* Bi$_2$PdCs$_2$ [C2/c], cesium-site rubidium (18-fold site), 1/12 substitution: r²SCAN+SOC (remark: doubtful: it includes the strain energy of another functional's geometry) ΔE$_{sub}$ 0.2 eV